Calculated properties

crystal & space group & system & method & remark & result \\
\hline
NbWB (001) surface & Cmcm & film thickness 6.3 Å & DFT-PBEsol & - & density of states within about 0.2 eV of the Fermi level 0.543 states/eV per atom \\
Cr₈N (100) surface & P4₂/mnm & film thickness 8.2 Å & DFT-r2SCAN & - & density of states within about 0.2 eV of the Fermi level 0.930 states/eV per atom \\
Ca3Mg2In2 & Immm & (001) surface, 10.5 Å film & DFT-PBEsol & - & density of states within about 0.2 eV of the Fermi level 0.661 states/eV per atom \\
CaGa₄ (100) surface & I4/mmm & film thickness 13.0 Å & DFT (LDA) & - & density of states within about 0.2 eV of the Fermi level 0.325 states/eV per atom \\
HfAgGe₂ (100) surface & P4/nmm & film thickness 5.8 Å & TASK & - & density of states within about 0.2 eV of the Fermi level 0.526 states/eV per atom \\
Li8Pb3 & C2/m & (110) surface, 12.1 Å film & r²SCAN+rVV10+SOC & - & density of states within about 0.2 eV of the Fermi level 0.253 states/eV per atom \\
uranium oxyselenide & P4/nmm & - & PBEsol+SOC & doubtful & density of states within about 0.2 eV of the Fermi level 1.650 states/eV per atom \\
AgIn & P6/mmm & (10-10) surface, 8.2 Å film & DFT-r2SCAN & doubtful & density of states within about 0.2 eV of the Fermi level 0.324 states/eV per atom \\
YAu₂Ga₂ (100) surface & I4/mmm & film thickness 6.0 Å & DFT-PBEsol & - & density of states within about 0.2 eV of the Fermi level 0.658 states/eV per atom \\
Zr₂Sn (100) surface & P4/nmm & film thickness 6.1 Å & DFT-r2SCAN & - & density of states within about 0.2 eV of the Fermi level 1.211 states/eV per atom \\
Zr₂CrN₃ (001) surface & Immm & film thickness 9.3 Å & optPBE-vdW & - & density of states within about 0.2 eV of the Fermi level 0.353 states/eV per atom; spin polarisation near the Fermi level 9.38 %; largest spin moment on one atom 2.577 μB \\
AgCu5 & P4/mmm & (110) surface, 7.5 Å film & r²SCAN+SOC & doubtful & density of states within about 0.2 eV of the Fermi level 0.351 states/eV per atom \\
ZrNbRu₂ (110) surface & Fm-3m & film thickness 9.0 Å & TASK & doubtful & density of states within about 0.2 eV of the Fermi level 0.473 states/eV per atom \\
Ti₃Ir₂Ge₃ (10-10) surface & P-62m & film thickness 18.3 Å & DFT-r2SCAN & - & density of states within about 0.2 eV of the Fermi level 0.720 states/eV per atom \\
LaIrSn₃ (100) surface & I4mm & film thickness 4.8 Å & DFT-PBEsol & - & density of states within about 0.2 eV of the Fermi level 0.837 states/eV per atom \\
MgNi₂Ga & - & slab model of the (110) surface, thickness ≈ 8 Å & DFT (LDA) & doubtful & density of states within about 0.2 eV of the Fermi level 0.467 states/eV per atom \\
MnNi5 & Cmmm & (100) surface, 7.0 Å film & vdW-DF2 & - & density of states within about 0.2 eV of the Fermi level 1.580 states/eV per atom; largest spin moment on one atom 3.711 μB \\
Li₂BaCd₂Ge₂ (10-11) surface & R-3m & film thickness 11.7 Å & DFT-r2SCAN & - & density of states within about 0.2 eV of the Fermi level 0.186 states/eV per atom \\
SrRhGa (101) surface & P4/nmm & film thickness 3.7 Å & DFT-HSE06 & doubtful & density of states within about 0.2 eV of the Fermi level 0.392 states/eV per atom \\
Ag₄Al₇ (001) surface & C2/m & film thickness 6.6 Å & DFT-PBEsol & - & density of states within about 0.2 eV of the Fermi level 0.351 states/eV per atom \\
EuIr2Si2 & I4/mmm & - & PBEsol+SOC & - & density of states within about 0.2 eV of the Fermi level 1.045 states/eV per atom; largest spin moment on one atom 6.363 μB; largest orbital moment on one atom, in size 0.510 μB \\
Sr₄RhAg₂ & - & slab model of the (110) surface, ≈13-Å-thick layer with the outermost Sr substituted by Na, indices in the ordered crystal's lattice basis & DFT (LDA) & - & density of states within about 0.2 eV of the Fermi level 0.606 states/eV per atom \\
Zr₅C₂N₃ (110) surface & I4/mmm & film thickness 4.6 Å & r²SCAN+rVV10 & - & density of states within about 0.2 eV of the Fermi level 0.438 states/eV per atom \\
Heusler Rh₂CuSn (110) surface & Fm-3m & film thickness 8.7 Å & DFT-PBEsol & - & density of states within about 0.2 eV of the Fermi level 0.769 states/eV per atom \\